First-principles data

Crystal & Symmetry & Theory & Result \\
\hline
AlLiNa$_{4}$Se$_{4}$ & I$\bar{4}$, #82 & DFT-HSE06 & calculated energy band gap 2.95 eV \\
BaMn$_{2}$O$_{6}$Th & P4/mmm, #123 & DFT-r2SCAN & ΔE$_{f}$ -2.90 eV/atom \\
Li4Ni3GaGe2 & R3m & the RPA on formation and cohesion (on PBEsol's orbitals) & formation energy in the random phase approximation -0.36 eV/atom \\
alpha-Cl$_{2}$Pd & Pnnm, #58 & DFT-r2SCAN & magnetization M 0.00 μB/atom \\
BiCdF$_{6}$ & R$\bar{3}$, #148 & DFT-r2SCAN & calculated density 5.13 g/cm³; energy relative to competing phases 55 meV atom⁻¹; atomisation energy per atom 3.34 eV/atom; total DOS at the Fermi energy 0.32 per eV per atom \\
Ir$_{2}$SiTi & P6$_{3}$/mmc, #194 & DFT-r2SCAN & magnetization M 0.00 μB/atom \\
Br$_{4}$RaRb$_{2}$ & I$\bar{4}$2d, #122 & r2SCAN+rVV10 & cell volume per atom 36.2 A^3/atom \\
LiLu$_{2}$NaTe$_{4}$ & R$\bar{3}$m, #166 & r2SCAN+rVV10 & cell volume per atom 28.7 A^3/atom \\